r²SCAN on HSE06 geometries run on alpha-quartz SiO2, copper–germanium complex (Cu_i–Ge_Si), charge +2, spin 1/2, about C1 symmetry, nucleus: Si with 4 O at 1.57 to 1.69 Å, 2.75 Å from the atom with the most spin finished: net spin on the atom (in its Voronoi cell) = -0.001 electrons
HISS run on zinc-blende GaSb in F-43m, Sb on Ga's site, net spin 0 μB at charge +2 and 1 μB at charge +1 (remark: such values missed their lab check) finished: relaxation energy (charge +2, from the geometry of charge +1) = 0.10 eV, Huang Rhys factor (charge +2, from the geometry of charge +1) = 6.7, effective phonon energy (charge +2, along the +2/+1 configuration coordinate) = 14 meV, relaxation energy (charge +1, from the geometry of charge +2) = 0.10 eV, Huang Rhys factor (charge +1, from the geometry of charge +2) = 6.7, effective phonon energy (charge +1, along the +2/+1 configuration coordinate) = 14 meV
r2SCAN meta-GGA run on cubic SrTiO3 (Pm-3m) with F at 1.23% of the O positions and a dopant density of 6.2 × 10²⁰ /cm³, periodic array of neutral dopants, at the undoped r2SCAN lattice, no spin-orbit coupling (remark: not checked against measurements; forms that distort the whole host were lower) finished: shift on doping of the lowest level into which the valence band edge splits = -0.204 eV, spectral weight of the lowest level into which the valence band edge splits = 11 %, shift on doping of the second-lowest level into which the valence band edge splits = -0.016 eV, spectral weight of the second-lowest level into which the valence band edge splits = 87 %
HSE06 hybrid DFT run on w-AlN, germanium–carbon complex (GeAl–CN), charge -1, spin 1/2, about Cs symmetry, nucleus: C with 1 Ge at 1.91 Å and 3 Al at 1.93 to 1.95 Å, part of the defect, 1.91 Å from the atom with the most spin (remark: this charge is never the stable one; rough, as it's sensitive to the k-mesh) finished: principal ¹³C hyperfine value (smallest in size) = 1.53 MHz, principal ¹³C hyperfine value (middle in size) = 1.64 MHz, principal ¹³C hyperfine value (largest in size) = 3.95 MHz, core-polarization part of the isotropic ¹³C hyperfine coupling = 0.13 MHz
transition-state theory on RPBE with r²SCAN+rVV10's prefactor run on Nb/Ir(111) (single adatom, B step, triangular microfacet) (remark: the same calculation in r2SCAN+rVV10 missed its lab check on barriers) finished: rate per path of descending the step by a hop (25 °C) = 0.19 s⁻¹, rate per path of descending the step by a hop (100 °C) = 84 s⁻¹, rate per path of descending the step by a hop (250 °C) = 86000 s⁻¹, rate per path of descending the step by a hop (400 °C) = 4e+06 s⁻¹
PBEsol on HSE06 geometries run on beta-Si3N4 in P63/m, C on Si's site next to Ti on Si's site, charge -1, spin 1/2, about Cs symmetry, nucleus: Si with 4 N at 1.68 to 1.76 Å, 3.01 Å from the atom with the most spin, mean of 2 alike (remark: the isotropic part lacks core polarization) finished: isotropic ²⁹Si hyperfine coupling a = -15.9 MHz, axial ²⁹Si hyperfine coupling b (A∥ = a + 2b) = 0.64 MHz
r²SCAN ΔSCF on HSE06 geometries run on SiO2 on Si3N4, added Se atom (bonded to 2 Si at 2.09 to 2.24 Å with an angle of 96°; 4.2 Å into the amorphous Si3N4 from the interface) at an N dangling bond (backed by two Si) with Se in place of the N (charge 0; 4.2 Å into the amorphous Si3N4 from the interface) in a stack (remark: atoms' shifts narrowly missed their lab check; one small model of the interface) finished: difference of the Se 3d binding energy from that of gaseous H2Se (the solid's counted from the valence band maximum of amorphous Si3N4, and the gas's from the vacuum level) = -8.87 eV
HSE06 on r²SCAN geometries run on amorphous ternary oxide containing gallium and zinc in a mole ratio of 5 to 1, O atom (bonded to 3 Ga at 1.84 to 2.06 Å), defect-free, quenched sample 3 (remark: such values missed their lab check; a learned potential made the glass) finished: quadrupole coupling C_Q of ¹⁷O = 5.14 MHz